compound; functional; remark; diffusion barrier of the Ni_RuV_Ru pair along [1-100] [eV]; diffusion barrier of the Ni_RuV_Ru pair along [22-4-3] [eV]; activation energy for migration of the Ni interstitial or interstitialcy along [1-100] [eV]; activation energy for migration of the Ni interstitial or interstitialcy along [22-4-3] [eV]
Ni grain-boundary diffusion in the (11-24)[1-100] symmetric tilt GB of HCP Ru; RPBE; the same calculation in r2SCAN missed its lab check; 1.70; 1.52; 2.03; 1.73